[rev-vdW-DF2] Ir(C2H4)2(2,4-pentanedionate) adsorbed on Ir(111) with a precoverage of 7.4 Si per nm², 1.61 nm² cell, acac: acetylacetonate: shortest bond from adsorbate Ir to surface Si = 2.32 Å, shortest bond from adsorbate C to surface Si = 1.97 Å, shortest bond from adsorbate O to surface Si = 1.66 Å, longest Ir-C bond length within the adsorbate = 2.27 Å, longest C-C bond length within the adsorbate = 1.52 Å, Ir-O bond length within the adsorbate = 2.06 Å